{"compound": "MnCoPdNi", "space_group": "Pmm2, no. 25", "system": "(110) facet, slab thickness = 4.2 Å", "method": "GGA-PBEsol", "remark": "doubtful", "density of states within about 0.2 eV of the Fermi level [states/eV per atom]": 1.114}
{"compound": "NbSiC₂", "space_group": "P6₃mc, no. 186", "system": "(101̄0) facet, slab thickness = 13.8 Å", "method": "GGA-PBEsol", "density of states within about 0.2 eV of the Fermi level [states/eV per atom]": 0.277}
{"compound": "bcc Fe", "system": "(001) facet, slab thickness = 9.9 Å", "method": "PBE+rVV10L", "density of states within about 0.2 eV of the Fermi level [states/eV per atom]": 1.158, "spin polarisation near the Fermi level [%]": -15.68, "largest spin moment on one atom [μB]": 2.954}
{"compound": "ZrTiS₂Se₂", "space_group": "Pm, no. 6", "method": "PBE+D3(BJ)", "remark": "doubtful", "density of states within about 0.2 eV of the Fermi level [states/eV per atom]": 0.133}
{"compound": "TiNbC₂", "space_group": "R3̄m, no. 166", "system": "(101̄0) facet, slab thickness = 3.6 Å", "method": "GGA-PBE", "density of states within about 0.2 eV of the Fermi level [states/eV per atom]": 0.389}
{"compound": "delta-AuSn", "space_group": "P63/mmc", "system": "(11-20) surface, 6.5 Å film", "method": "GGA-PBE", "density of states within about 0.2 eV of the Fermi level [states/eV per atom]": 0.684}
{"compound": "CuAu-type LiBi", "system": "(110) facet, slab thickness = 14.1 Å", "method": "GGA-PBEsol", "density of states within about 0.2 eV of the Fermi level [states/eV per atom]": 0.433}
{"compound": "MoC", "system": "(10-10) film, about 8 Å thick, with P for the outermost C", "method": "RPBE", "density of states within about 0.2 eV of the Fermi level [states/eV per atom]": 0.652}